Computed values

We ran optB88-vdW//rev-vdW-DF2 on the reaction Rh(acac)3(g) + 9 Zn(C2H5)2(g) → Rh(s) + 9 Zn(g) + 45/2 C2H4(g) + 6 CO(g) + 21/2 H2(g) (acac: acetylacetonate) (remark: this method missed its lab check, putting depositions too far uphill) and found that its reaction energy without zero-point or thermal corrections is 27.88 eV, its free energy of reaction, ΔG_r, at 200 °C and a partial pressure of 1 bar for each gas is -0.08 eV, its free energy of reaction, ΔG_r, at 300 °C and a partial pressure of 1 bar for each gas is -5.14 eV and its free energy of reaction, ΔG_r, at 400 °C and a partial pressure of 1 bar for each gas is -10.17 eV. We ran RPBE on r²SCAN+rVV10 geometries on lone Ta atom on a substrate-free pristine 1T-HfS2 single layer (remark: not checked against measurements; may not be converged) and found that its trans-sheet penetration energy barrier measured from the as-landed position is 2.39 eV. When an O atom (bonded to 1 In, 1 Ga and 1 Zn; 3.29 Å from the defect) at an O vacancy holding one H (charge -1; as H on metal; the missing O was bonded to 1 In, 1 Ga and 1 Zn; nearest metals Ga at 1.7 Å, In at 2.1 Å, Zn at 2.5 Å, Ga at 2.9 Å and Ga at 3.1 Å) in amorphous In-Ga-Zn oxide (In:Ga:Zn = 1:2:1) is calculated with LAK on r²SCAN geometries (remark: such values missed their lab check; a learned potential made the glass; it may ionize in a larger cell; metals trap two of the electrons, and in HSE06 such forms are almost never as stable as charge +1), the C_Q(¹⁷O) is 5.04 MHz. We ran optB88-vdW on rev-vdW-DF2 geometries on an ordered monolayer of the carboxylic acid C7H6O2 (R-COOH → RCOO* + ½ H2, R = phenyl) on clean Co(0001) (packing density 4.76 molecules/nm², 2 per supercell) (remark: not checked against measurements; noisy by about 0.05 eV) and found that its bare-substrate work function is 5.23 eV. When the B_Si defect in quartz (SiO2) (P3221) (charge +1, spin 1, about C2 symmetry, nucleus: O with 2 Si at 1.59 to 1.63 Å, 2.61 Å from the atom with the most spin, mean of 2 alike) is calculated with r²SCAN on HSE06 geometries (remark: a lower, rearranged state exists; HSE06, which gave the structure, may spread the hole too far), the ¹⁷O quadrupolar coupling constant C_Q is -5.07 MHz and the spin-up minus spin-down electron count in the atom's Voronoi cell is 0.066 electrons. When an In atom (bonded to 5 O; to 4 O without the defect; 3.44 Å from the defect) at an O vacancy (charge +2; the missing O was bonded to 2 Ga and 2 Zn; nearest metals Ga at 2.1 Å, Zn at 2.2 Å, Zn at 2.3 Å, Ga at 2.3 Å and In at 3.4 Å) in amorphous InGaZnO4 quenched at 3 K/ps is calculated with r²SCAN (remark: not checked against measurements; a learned potential made the glass; without the cell's charged background, about 0.2 eV higher per unit of positive charge; with the core hole its sign may differ), the In 1s binding energy shift without final-state effects, relative to the In average in the defect-free film is 0.06 eV and the ΔE_B(In 1s, initial state) with respect to the same site in the defect-free cell is -0.11 eV. We ran CCSD(T)//ωB97X-D3(BJ) on the gas-phase dissociative electron attachment e⁻ + InMe2(GeH3) → InMe2⁻ + GeH3 (remark: not checked against measurements) and found that its thermochemical onset at 0 K is 1.32 eV. We ran HSE06 on r²SCAN geometries on an In atom (bonded to 5 O at 2.08 to 2.15 Å) in In-Ga-Zn oxide (amorphous, 2:2:1 metal atomic ratio) (melt-quench model no. 8, without defects) (remark: such values missed their lab check, which had only other elements; a learned potential made the glass) and found that its quadrupole coupling constant C_Q of ¹¹⁵In is -117 MHz.